Calculated properties

With r2SCAN meta-GGA, we obtain for a (10-11) thin film of Cr<sub>2</sub>Rh<sub>2</sub>C (about 9 Å thick, orientation given in the ordered crystal's axes, with iron in place of the outermost chromium) (remark: doubtful) an average DOS within approximately ±0.2 eV of the Fermi level of 0.853 states/eV per atom, a near-E<sub>F</sub> spin polarization of 7.15 % and a maximum site-projected spin moment of 2.627 Bohr magnetons.
Calculations on the (100) surface plane of orthorhombic TaMoSi (Pnma) (10.2 Å thin film) with vdW-DF2 yield an average DOS within approximately ±0.2 eV of the Fermi level of 0.843 states/eV per atom.
With DFT-LDA, we obtain for AgCu3In (P-1) an average DOS within approximately ±0.2 eV of the Fermi level of 0.276 states/eV per atom.
With r2SCAN meta-GGA, we obtain for the (001) surface plane of orthorhombic Ir<sub>5</sub>Al<sub>6</sub> (Immm) (12.7 Å thin film) an average DOS within approximately ±0.2 eV of the Fermi level of 0.280 states/eV per atom.
With DFT (PBEsol), we obtain for the (001) surface plane of tetragonal Hf<sub>4</sub>NbN<sub>5</sub> (I4/m) (9.0 Å thin film) an average DOS within approximately ±0.2 eV of the Fermi level of 0.394 states/eV per atom.
Calculations on a (11-20) thin film of Mg<sub>2</sub>Pd<sub>3</sub>Sb (about 9 Å thick, orientation given in the ordered crystal's axes, with cadmium in place of the outermost magnesium) with DFT (PBEsol) yield an average DOS within approximately ±0.2 eV of the Fermi level of 0.366 states/eV per atom.
With BEEF-vdW, we obtain for the (110) surface plane of tetragonal Au<sub>2</sub>AgZn (P4/mmm) (8.3 Å thin film) (remark: doubtful) an average DOS within approximately ±0.2 eV of the Fermi level of 0.315 states/eV per atom.
Calculations on the (100) surface plane of orthorhombic Au<sub>2</sub>Al (Pnma) (13.6 Å thin film) with HSE06 hybrid DFT (remark: doubtful) yield an average DOS within approximately ±0.2 eV of the Fermi level of 0.219 states/eV per atom.
With HSE06 hybrid DFT, we obtain for the (001) surface plane of monoclinic Sc<sub>2</sub>NO (C2/c) (6.7 Å thin film) an average DOS within approximately ±0.2 eV of the Fermi level of 0.267 states/eV per atom.
Calculations on the (110) surface plane of tetragonal ZnSnBi<sub>2</sub> (I-42d) (9.1 Å thin film) with r²SCAN+SOC yield an average DOS within approximately ±0.2 eV of the Fermi level of 0.136 states/eV per atom.
With PBEsol+SOC, we obtain for trigonal CrFe<sub>3</sub>Sb<sub>4</sub> (P-3m1) an average DOS within approximately ±0.2 eV of the Fermi level of 0.842 states/eV per atom, a maximum site-projected spin moment of 2.554 Bohr magnetons and a largest magnitude of the atomic orbital moment μ<sub>L</sub> of 0.047 Bohr magnetons.
With r2SCAN meta-GGA, we obtain for the (10-10) surface plane of trigonal ordered W<sub>0.5</sub>Mo<sub>0.5</sub>Ru<sub>3</sub> (P-3m1) (9.4 Å thin film) an average DOS within approximately ±0.2 eV of the Fermi level of 0.864 states/eV per atom.
Calculations on the (0001) surface plane of trigonal RhCu<sub>2</sub> (P-3m1) (18.8 Å thin film) with SCAN yield an average DOS within approximately ±0.2 eV of the Fermi level of 0.853 states/eV per atom.
Calculations on a (100) thin film of ScHfIr<sub>2</sub> (t<sub>film</sub> ≈ 9 Å, surface ∥ parent {110}_cubic, outermost Ir → Rh) with DFT (PBEsol) (remark: doubtful) yield an average DOS within approximately ±0.2 eV of the Fermi level of 0.605 states/eV per atom.
Calculations on the (100) surface plane of tetragonal CaRu<sub>2</sub>C<sub>2</sub> (I4/mmm) (7.5 Å thin film) with DFT (PBEsol) yield an average DOS within approximately ±0.2 eV of the Fermi level of 0.335 states/eV per atom.
Calculations on the (11-20) surface plane of trigonal InAl<sub>2</sub> (P-3m1) (6.0 Å thin film) with DFT (PBEsol) (remark: doubtful) yield an average DOS within approximately ±0.2 eV of the Fermi level of 0.508 states/eV per atom.
With v2-sregTM, we obtain for a sheet of Ag2BrCl3 (Pm) (5 layers) an average DOS within approximately ±0.2 eV of the Fermi level of 0.807 states/eV per atom.
With r2SCAN meta-GGA, we obtain for Fe4Co (P-3m1) an average DOS within approximately ±0.2 eV of the Fermi level of 1.298 states/eV per atom.
With DFT (PBEsol), we obtain for the (10-11) surface plane of rhombohedral WPd<sub>4</sub> (R-3m) (7.1 Å thin film) an average DOS within approximately ±0.2 eV of the Fermi level of 1.363 states/eV per atom.
With r2SCAN meta-GGA, we obtain for the (100) surface plane of tetragonal SrNi<sub>2</sub>P<sub>2</sub> (I4/mmm) (15.6 Å thin film) an average DOS within approximately ±0.2 eV of the Fermi level of 0.619 states/eV per atom.
Calculations on the (10-11) surface plane of trigonal Mg<sub>2</sub>YAs<sub>2</sub> (P-3m1) (13.1 Å thin film) with optB88-vdW yield an average DOS within approximately ±0.2 eV of the Fermi level of 0.391 states/eV per atom.
Calculations on the (010) surface plane of orthorhombic Ag<sub>7</sub>Zn<sub>2</sub>Ga<sub>2</sub> (Imm2) (5.9 Å thin film) with BLYP (remark: doubtful) yield an average DOS within approximately ±0.2 eV of the Fermi level of 0.266 states/eV per atom.
With DFT (PBEsol), we obtain for Ag2Cu7 (R-3) an average DOS within approximately ±0.2 eV of the Fermi level of 0.298 states/eV per atom, a shear modulus (VRH average) of 46.66 GPa, a VRH-averaged elastic modulus E of 127.0 GPa, a C11 of 227.1 GPa, a C12 of 122.9 GPa and a C13 of 105.3 GPa.
Calculations on the (11-20) surface of Rh4Co (R-3m) (5.3 Å film) with r²SCAN+rVV10 yield an average DOS within approximately ±0.2 eV of the Fermi level of 1.150 states/eV per atom, a near-E<sub>F</sub> spin polarization of -10.71 % and a maximum site-projected spin moment of 2.258 Bohr magnetons.